Calculated properties

Crystal; Symmetry; Case; Functional; Density of states within about 0.4 eV of the Fermi level [states/eV per atom]
hexagonal Ba5Al6; P-6m2, no. 187; lanthanum on the barium site (16-fold site), substituted fraction x = 1/15; HSE; 0.550